DFT results

r²SCAN+rVV10 predicts that P-4m2 InGaP2(001) [zincblende (100)] on I-42m Cu2HgGeS4(001) has an interfacial work of separation of 1.38 J m⁻², a shortest interatomic distance across the interface of 2.23 angstrom and a potential step due to the interface dipole of 0.693 eV.

r²SCAN+rVV10 with HSE06 band edges gives SiGe(110) covered by GaSb(110) a valence band offset Ev(GaSb) − Ev(SiGe) of -0.0372 eV and a conduction band offset Ec(GaSb) − Ec(SiGe) of -0.431 eV.

r²SCAN+rVV10 predicts that Pnma HfSi(210) on P63/mcm Ta5N6(10-10) has an interfacial work of separation of 3.95 J m⁻², a shortest interatomic distance across the interface of 2.28 angstrom and a contact potential difference Φ(HfSi) − Φ(Ta5N6) of 0.177 eV.

DFT (r2SCAN) predicts that IrGe deposited on Si(111) has an interface energy of -0.135 J m⁻².